DFT results

With ωB97X-D3(BJ), we obtain for an intermediate in the gas-phase formation of RhH2F4 and SiH3F from RhHF5 and SiH4 via ligand exchange (multiplicity 4, sole reacting bonds old Rh-F and new Si-F) a sum of Hirshfeld charges on the atoms of the first reactant of -0.25 e and a sum of atomic spin populations over the first reactant of 2.00.